{"formula": "MgTiO3", "sg": "C2/m", "case": "(001) surface, 19.1 Å film", "xc": "DFT-PBEsol", "theoretical minimum direct energy gap [eV]": 2.870, "measured": "bulk MgTiO3 (geikielite, R-3): band gap = 3.7 eV"}